DFT results

r²SCAN+rVV10 on r²SCAN geometries gives the recoil ejection of Br from the surface of H-terminated Si(111) (initially one H per surface Si) with 5.2 H atoms per nm² replaced by Br (topmost Br, bonded to 1 surface Si atom, initial velocity along the outward normal, 1.15 nm² supercell, T = 0 K) (remark: the same calculation in r2SCAN missed its lab check on differences between elements' cohesive energies) an unrelaxed removal energy of neutral Br (all atoms fixed) of 3.71 eV.

RPBE on r²SCAN geometries predicts that the recoil ejection of CH3 from the surface of amorphous SiO2 with 4.1 Si-CH3 per nm² (whole CH3 group kicked along the outward surface normal, 1 C–Si bond to the surface, group's C atom 0.82 Å below the topmost atom, 1.45 nm² cell, 0 K) (remark: not checked against measurements; a learned potential made the glass) has an energy to remove a neutral CH3 fragment to infinity without any relaxation of 4.11 eV.